{"formula": "clean (0001) surface of ruthenium", "case": "surface Ru atom (bonded to 9 Ru, and to Cl of the adsorbate; level with the adsorbate-free surface's top heavy atom; one of 4 alike) beside intact adsorbed WCl5, coverage = 0.99/nm2", "xc": "r²SCAN ΔSCF on r²SCAN+rVV10 geometries", "remark": "its lab check passed, but had no case like this; at best metastable, as a reacted form is lower", "core-level Ru 3d5/2 binding energy (from the Fermi level, calibrated to one measured line) [eV]": 279.64, "core-level Ru 3d5/2 binding-energy shift (relative to the substrate's own line) [eV]": -0.36, "initial-state part of the Ru 3d5/2 shift (relative to the substrate's own line) [eV]": -0.30, "final-state (screening) part of the Ru 3d5/2 shift (relative to the substrate's own line) [eV]": -0.06}
{"formula": "clean RuAl(110)", "case": "surface Ru atom (bonded to 6 Al and 4 Ru, and to N of the adsorbate; 0.2 Å above the adsorbate-free surface's top heavy atom) beside reacted SiMe3(NHSiMe3) (split into C5H16NSi2 (on Ru) and CH3 (on Ru)), coverage = 1.00/nm2", "xc": "r²SCAN ΔSCF on r²SCAN+rVV10 geometries", "remark": "its lab check passed, but had no case like this; its calibration, in a metal, may not carry over; other products may be lower", "core-level Ru 3d5/2 binding energy (from the Fermi level, calibrated to one measured line) [eV]": 278.91}